Simulation summary

tetragonal Sn$_{4}$Pb$_{4}$S$_{4}$TeSe$_{3}$ [I4/mmm, No. 139]
functional: DFT-LDA
atomic volume: 26 A^3/atom